{"formula": "low-density a-InGaZnO4 model with ρ = 4.75 g·cm⁻³", "case": "O atom (bonded to 1 In and 2 Ga; 2.00 Å from the defect) at interstitial H (charge +1; as a hydroxyl; nearest metals In at 2.8 Å, In at 2.8 Å, Ga at 2.8 Å, In at 2.9 Å and Ga at 2.9 Å)", "xc": "HSE06 on r²SCAN geometries", "remark": "such values missed their lab check; a learned potential made the glass", "quadrupole coupling C_Q of ¹⁷O [MHz]": 5.60}